Simulation summary

Crystal	Symmetry	Functional	Volume [Å³ per atom]
tetragonal U$_{2}$Nb	I4/mmm	optPBE-vdW	20.3